Task: estimate the HSE06 result for the (11-20) surface of dehydrated dioptase (copper metasilicate) (terminated by 2 O, with Si beneath, from the bulk band edges).
Answer: electron affinity 5.21 eV

Task: estimate the HSE06 result for As vacancy in Ba2SrAs4 (Fdd2) (site 16b at 0.09 0.33 1.0) (remark: further charges may be stable).
Answer: transition level above valence band (+1/0) 1.16 eV and transition level below conduction band (+1/0) 0.02 eV

Q: What does r²SCAN give for Ru_i diffusion in hexagonal lanthanum(III) oxide (singly positive, unpaired electrons: 1)?
A: The migration barrier (within the (0 0 1) plane) is 2.01 eV and the upper bound on the migration barrier (in all three dimensions) is 2.59 eV.

Q: What does HSE06 give for Cl_O in CaZn3O4 (Cm) (on the 2a site, fractional coordinates 0.31, 0, 0.29)?
A: The transition level above valence band (+1/0) is 2.98 eV and the transition level below conduction band (+1/0) is 0.04 eV.